CaBi₄S₇ in Cm by r2SCAN shifted to the HSE06 gap+SOC -> computed absorption onset relative to the band gap 0.13 eV, threshold energy for direct absorption of 10 per micrometer 1.86 eV, α_dir(589 nm) 14 per μm, photovoltaic efficiency limit of a 0.5 μm film from direct optical transitions 27.3 %
MnFe₂I₆Br₂ in P3̄ by r2SCAN+U+rVV10 shifted to the HSE06 gap -> computed absorption onset relative to the band gap 0.15 eV, threshold energy for direct absorption of 10 per micrometer 2.18 eV, α_dir(589 nm) 0.00 per μm, photovoltaic efficiency limit of a 0.5 μm film from direct optical transitions 18.3 %
Na₃CrNp₂N₆ in C2/m by r2SCAN shifted to the HSE06 gap -> computed absorption onset relative to the band gap 0.38 eV, threshold energy for direct absorption of 10 per micrometer 2.04 eV, α_dir(589 nm) 13 per μm, photovoltaic efficiency limit of a 0.5 μm film from direct optical transitions 19.2 %
Ac₂NiNpO₈ in P1̄ by r2SCAN+U shifted to the HSE06 gap -> computed absorption onset relative to the band gap 0.15 eV, threshold energy for direct absorption of 10 per micrometer 3.43 eV, α_dir(589 nm) 0.00 per μm, photovoltaic efficiency limit of a 0.5 μm film from direct optical transitions 8.5 %
TlHgInCl₂ in P2₁/m by r2SCAN+rVV10 shifted to the HSE06 gap -> computed absorption onset relative to the band gap 0.64 eV, threshold energy for direct absorption of 10 per micrometer 2.54 eV, α_dir(589 nm) 1.1 per μm, photovoltaic efficiency limit of a 0.5 μm film from direct optical transitions 15.5 %
Tl₂PdBr₂Cl₂ in Cmmm by r2SCAN+rVV10 shifted to the HSE06 gap -> computed absorption onset relative to the band gap 1.66 eV, threshold energy for direct absorption of 10 per micrometer 3.89 eV, α_dir(589 nm) 0.00 per μm, photovoltaic efficiency limit of a 0.5 μm film from direct optical transitions 3.3 %
K₃Li₂ZnF₈ in C2/m by r2SCAN shifted to the HSE06 gap -> computed absorption onset relative to the band gap 0.02 eV, threshold energy for direct absorption of 10 per micrometer 2.69 eV, α_dir(589 nm) 0.00 per μm, photovoltaic efficiency limit of a 0.5 μm film from direct optical transitions 6.1 %
TlIn₄I₅ in R3̄m by r2SCAN+rVV10 shifted to the HSE06 gap -> computed absorption onset relative to the band gap 0.06 eV, threshold energy for direct absorption of 10 per micrometer 2.69 eV, α_dir(589 nm) 3.2 per μm, photovoltaic efficiency limit of a 0.5 μm film from direct optical transitions 26.1 %
InGeSbO6 in P42nm by r2SCAN shifted to the HSE06 gap -> computed absorption onset relative to the band gap 0.80 eV, threshold energy for direct absorption of 10 per micrometer 4.80 eV, α_dir(589 nm) 0.00 per μm, photovoltaic efficiency limit of a 0.5 μm film from direct optical transitions 1.4 %
Cs₄(O₂)F₃ in C2/c by r2SCAN+rVV10 shifted to the HSE06 gap -> computed absorption onset relative to the band gap 0.03 eV, threshold energy for direct absorption of 10 per micrometer 6.92 eV, α_dir(589 nm) 0.00 per μm, photovoltaic efficiency limit of a 0.5 μm film from direct optical transitions 3.2 %
Ba₂Mg₂As₂O in C2/m by r2SCAN shifted to the HSE06 gap -> computed absorption onset relative to the band gap 0.44 eV, threshold energy for direct absorption of 10 per micrometer 2.71 eV, α_dir(589 nm) 0.19 per μm, photovoltaic efficiency limit of a 0.5 μm film from direct optical transitions 14.2 %
Mn₂Fe₃Ti(PO₄)₆ in P1 by r2SCAN+U shifted to the HSE06 gap -> computed absorption onset relative to the band gap 0.07 eV, threshold energy for direct absorption of 10 per micrometer 2.09 eV, α_dir(589 nm) 11 per μm, photovoltaic efficiency limit of a 0.5 μm film from direct optical transitions 29.0 %
Rb₂VCl₆ in Immm by r2SCAN+U+rVV10 shifted to the HSE06 gap -> computed absorption onset relative to the band gap 0.38 eV, threshold energy for direct absorption of 10 per micrometer 3.22 eV, α_dir(589 nm) 0.00 per μm, photovoltaic efficiency limit of a 0.5 μm film from direct optical transitions 6.3 %
Cs₂HgBrCl₃ in Immm by r2SCAN+rVV10 shifted to the HSE06 gap -> computed absorption onset relative to the band gap 1.48 eV, threshold energy for direct absorption of 10 per micrometer 3.68 eV, α_dir(589 nm) 0.00 per μm, photovoltaic efficiency limit of a 0.5 μm film from direct optical transitions 0.5 %
K₂BaOsO₅ in Immm by r2SCAN shifted to the HSE06 gap -> computed absorption onset relative to the band gap 0.25 eV, threshold energy for direct absorption of 10 per micrometer 2.33 eV, α_dir(589 nm) 0.00 per μm, photovoltaic efficiency limit of a 0.5 μm film from direct optical transitions 16.1 %
CaMo(PO₄)₂ in C2/m by r2SCAN+U shifted to the HSE06 gap -> computed absorption onset relative to the band gap 1.06 eV, threshold energy for direct absorption of 10 per micrometer 3.76 eV, α_dir(589 nm) 0.48 per μm, photovoltaic efficiency limit of a 0.5 μm film from direct optical transitions 5.8 %